Simulation summary

An O atom (bonded to 2 In and 1 Zn; 2.71 Å from the defect) at an O vacancy holding one H (charge +1; as H on metal; the missing O was bonded to 1 Ga and 3 Zn; nearest metals Ga at 1.8 Å, Zn at 2.1 Å, Zn at 2.3 Å, Zn at 2.8 Å and Zn at 2.9 Å) in amorphous InGaZnO4 (cooled at 270 K/ps) was studied in DFT (r2SCAN) (remark: not checked against measurements; a learned potential made the glass; without the cell's charged background, about 0.2 eV higher per unit of positive charge; with the core hole its sign may differ), where its O 1s XPS binding energy shift (initial-state approximation) referenced to the mean of all O sites in the defect-free film equals -0.36 eV and its O 1s binding energy shift in the initial-state approximation, relative to the same atom without the defect equals 0.04 eV.